First-principles data

wurtzite aluminum nitride, Hf atom occupying an Al lattice site next to a Si atom occupying an Al lattice site (Hf_Al–Si_Al), charge +1, spin 1/2, about C1 symmetry | DD-PBE0 on HSE06 geometries (remark: sensitive to the k-mesh) | sum of Al atomic spin populations: 0.22 electrons | sum of Hf atomic spin populations: 0.48 electrons | sum of N atomic spin populations: 0.27 electrons | sum of Si atomic spin populations: 0.02 electrons
alpha-alumina, Hf atom occupying an Al lattice site next to a Mg atom occupying an Al lattice site (Hf_Al–Mg_Al), charge +1, spin 1/2, about C1 symmetry | HSE06 | sum of Al atomic spin populations: -0.02 electrons | sum of Hf atomic spin populations: 0.00 electrons | sum of Mg atomic spin populations: 0.01 electrons | sum of O atomic spin populations: 1.02 electrons